Calculated properties

| formula | case | theory | remark | result |
|---|---|---|---|---|
| bare Ru(0001) surface | reaction Ru(tmm)(CO)3 → Ru(tmm)(CO)2* + CO* (Ru(tmm)(CO)3 = tricarbonyl(trimethylenemethane)ruthenium) at a full inhibitor layer of butylsilane (bound by SiH3(nBu) → SiC4H10* + H2; 6.3 per nm²), less one molecule per cell,, 1.57 nm² cell | r2SCAN+rVV10 | not checked against measurements; a higher saddle may lie on the way; a spectator ligand has slipped on or left its metal; from a constrained structure, not a true saddle; other bonds change too; the inhibitors move aside, over an unknown barrier; the reference layer relaxed to a lower form | transition-state energy (relative to the separated reactants) 2.21 eV; activation barrier (from the adsorbed state) 2.63 eV; shift of the transition-state energy by the inhibitor (inhibited less uninhibited surface, each at its best site) 6.15 eV |
| hydroxylated monoclinic ZrO2(-111) with 4.5 bridging OH nm⁻² | reaction Zr(NMe2)4 → Zr(NMe2)3* + NMe2* (Zr(NMe2)4 = tetrakis(dimethylamido)zirconium) at a full inhibitor layer of aniline (bound by aniline + OH* → C6H6N* + H2O; 2.3 per nm²), less one molecule per cell,, 1.33 nm² cell | ωB97M-V//r2SCAN+rVV10 | not checked against measurements | transition-state energy (relative to the separated reactants) -1.65 eV; activation barrier (from the adsorbed state) 0.81 eV; shift of the transition-state energy by the inhibitor (inhibited less uninhibited surface, each at its best site) 0.24 eV |
| bare Cu(111) surface | reaction RuO4 → RuO3* + O* at a full inhibitor layer of 1-octanethiol (bound by OctSH → C8H17S* + ½ H2; 6.1 per nm²), less one molecule per cell,, 1.48 nm² cell | rev-vdW-DF2//r2SCAN+rVV10 | not checked against measurements; an unconfirmed saddle; its electronic state is in doubt | transition-state energy (relative to the separated reactants) -1.70 eV; activation barrier (from the adsorbed state) 0.71 eV; shift of the transition-state energy by the inhibitor (inhibited less uninhibited surface, each at its best site) 0.10 eV |
| bare (110) face of NiAl | reaction Ru(tmm)(CO)3 → Ru(CO)3* + tmm* (Ru(tmm)(CO)3 = tricarbonyl(trimethylenemethane)ruthenium), 0.92 nm² cell | r2SCAN+rVV10 | this method missed its lab check on barriers; a higher saddle may lie on the way; the saddle covers only part of the step; the saddle may be that of another motion | transition-state energy (relative to the separated reactants) -0.98 eV |
| amorphous HfO2 with 6.7 OH per nm² | reaction O-H* + HfCp(OMe)3 → O-Hf(OMe)3* + CpH (HfCp(OMe)3 = (cyclopentadienyl)trimethoxohafnium) at a full inhibitor layer of butanethiol (bound by BuSH + OH* → C4H9S* + H2O; 3.3 per nm²), 1.19 nm² cell | HSE06-D3(BJ)//r2SCAN+rVV10 | not checked against measurements; one patch of a glass that a learned potential made | transition-state energy (relative to the separated reactants) 0.71 eV; activation barrier (from the adsorbed state) 1.49 eV; shift of the transition-state energy by the inhibitor (inhibited less uninhibited surface, each at its best site) 2.31 eV; reaction energy (from the separated reactants to the adsorbed products) 0.05 eV; reaction energy (from the separated reactants to the separated products) 0.56 eV |
| amorphous TiO2 with 4.1 OH per nm², carrying the product of O-H* + RuCp2 → O-Ru(C5H5)* + CpH | reaction Ru(C5H5)* + H2 → RuH* + CpH, 1.46 nm² cell | optB88-vdW//r2SCAN+rVV10 | not checked against measurements; a higher saddle may lie on the way; one patch of a glass that a learned potential made; the reference surface relaxed to a lower form | transition-state energy (relative to the separated reactants) 0.95 eV |
| bare W(110) | reaction Zr(NMe2)4 → Zr(NMe2)3* + NMe2* (Zr(NMe2)4 = tetrakis(dimethylamido)zirconium) at a full inhibitor layer of aniline (bound by aniline → C6H6N* + ½ H2; 2.7 per nm²), 1.48 nm² cell | optB88-vdW//r2SCAN+rVV10 | not checked against measurements; an unconfirmed saddle | transition-state energy (relative to the separated reactants) 1.00 eV; activation barrier (from the adsorbed state) 2.17 eV; shift of the transition-state energy by the inhibitor (inhibited less uninhibited surface, each at its best site) 4.12 eV |
| amorphous WO3 slab with a surface OH density of 4.1 per nm², modeling the native oxide on tungsten | reaction [C2H5O]* + MoCl5 → Cl* + [C2H5O]MoCl4 at a full inhibitor layer of ethanol (bound by EtOH + OH* → C2H5O* + H2O; 3.4 per nm²), less one molecule per cell,, 1.46 nm² cell | optB88-vdW//r2SCAN+rVV10 | not checked against measurements; a higher saddle may lie on the way; a lower path may exist; an unconfirmed saddle; one patch of a glass that a learned potential made | transition-state energy (relative to the separated reactants) 0.62 eV; activation barrier (from the adsorbed state) 1.74 eV |
| bare Pt(111) surface | reaction Ru(EtCp)(NC4H4) → C11H12NRu* + H* (by C-H scission; Ru(EtCp)(NC4H4) = (ethylcyclopentadienyl)(pyrrolyl)ruthenium), 1.07 nm² cell | optB88-vdW//r2SCAN+rVV10 | r2SCAN+rVV10 missed its lab check on barriers; its electronic state is in doubt | transition-state energy (relative to the separated reactants) -1.72 eV; largest barrier from a minimum on the path itself 1.04 eV |
| bare Co(0001) | reaction Ru(tmm)(CO)3 → Ru(tmm)(CO)2* + CO* (Ru(tmm)(CO)3 = tricarbonyl(trimethylenemethane)ruthenium) at a full inhibitor layer of trimethoxy(propyl)silane (bound by Si(nPr)(OMe)3 → SiC6H15O3* + ½ H2; 1.4 per nm²), 1.47 nm² cell | rev-vdW-DF2//r2SCAN+rVV10 | not checked against measurements; from a constrained structure, not a true saddle; the inhibitors move aside, over an unknown barrier | transition-state energy (relative to the separated reactants) -2.22 eV; shift of the transition-state energy by the inhibitor (inhibited less uninhibited surface, each at its best site) 0.19 eV |
| amorphous MoO3 with 4.1 OH per nm² (a model of molybdenum's native oxide) | reaction RuCp2 → Ru(C5H5)* + C5H5* (RuCp2 = bis(cyclopentadienyl)ruthenium), 1.46 nm² cell | r2SCAN+rVV10 | this method missed its lab check on barriers; a higher saddle may lie on the way; a lower path may exist; one patch of a glass that a learned potential made; the path was followed in a higher electronic state; the saddle covers only part of the step | transition-state energy (relative to the separated reactants) 1.72 eV |
| bare (100) face of TiN | reaction Ru(chd)(CO)3 → Ru(chd)(CO)2* + CO* (Ru(chd)(CO)3 = tricarbonyl(1,3-cyclohexadiene)ruthenium) at a full inhibitor layer of 3-hexyne (bound by hexyne → C6H9* + ½ H2; 2.8 per nm²), less one molecule per cell,, 1.78 nm² cell | rev-vdW-DF2//r2SCAN+rVV10 | not checked against measurements; from a constrained structure, not a true saddle | transition-state energy (relative to the separated reactants) 0.30 eV; activation barrier (from the adsorbed state) 1.01 eV; shift of the transition-state energy by the inhibitor (inhibited less uninhibited surface, each at its best site) 0.76 eV |